Calculated properties

| Compound | Symmetry | Case | Theory | Remark | Highest optical phonon frequency at Γ [1/cm] | lab value |
|---|---|---|---|---|---|---|
| PtCo | P6_3/mmc | - | EAM (force field) | without LO-TO splitting | 254 | - |
| CsCl-type AuCs | - | uniaxial strain ∥ [001]: +1.2% | PBE | without LO-TO splitting | 46 | - |
| Cd7S3Se2Te2 | Imm2 | - | Stillinger-Weber (force field) | without LO-TO splitting | 364 | - |
| AlB2-type ZrB2 | - | - | PET-OMat-S (machine-learned potential) | without LO-TO splitting | 748 | - |
| Cu2O | Pn-3m | -1.5% uniaxial strain along [001] | rigid-ion Morse (force field) | without LO-TO splitting | 709 | unstrained Cu2O (Pn-3m): highest zone-centre phonon = 79 meV, or 637 cm⁻¹ (Γ4- (Γ15-) mode) |
| HfSnS2Se2 | P3m1 | -1.5% uniaxial strain along [11-20] | rVV10 | without LO-TO splitting | 310 | - |
| CSi2O6 | C222 | - | PBEsol | without LO-TO splitting | 1259 | - |
| Na6SbBi | P-6m2 | - | PET-MAD-S 1.6 (machine-learned potential) | without LO-TO splitting | 198 | - |
| Sn3Au | I4/mmm | - | MACE-MPA-0 (machine-learned potential) | without LO-TO splitting | 107 | - |
| BaCaTi2O6 | Fm-3m | +3% biaxial strain in the (110) plane, other dimensions held | rigid-ion Morse (force field) | without LO-TO splitting | 772 | - |
| NbTaLi2O6 | Fm-3m | - | MACE-MPA-0 (machine-learned potential) | without LO-TO splitting | 957 | - |
| MoRu | P-6m2 | - | PBEsol | without LO-TO splitting | 164 | - |